{"formula": "cubic perovskite SnHfO3", "xc": "DFT (PBEsol)", "polycrystalline shear wave velocity [km/s]": 3.195, "Debye temperature from elastic wave velocities [K]": 442.1}
{"formula": "Nb3Ru4Cu", "sg": "I4/mmm", "xc": "MACE-MPA-0 (machine-learned potential)", "remark": "without LO-TO splitting", "top zone-centre optical mode [cm^-1]": 234}